Simulation summary

clean (100) surface of silicon with p(2×2) ordering of buckled dimers, surface Si atom (bonded to 3 Si, and to N of the adsorbate; 0.2 Å below the adsorbate-free surface's top heavy atom) beside the adsorbed product of the step SiMe3(NMe2) → SiMe3* + NMe2*, at a coverage of 0.85/nm²; HSE06 ΔSCF on r²SCAN+rVV10 geometries (remark: its lab check passed, but had no case like this; the product may have lower forms); EB(Si 2p3/2) (adsorbate-free surface E_vac = 0, calibrated to one experimental line) 104.74 eV; EB(Si 2p3/2) − EB(substrate Si 2p3/2) 0.45 eV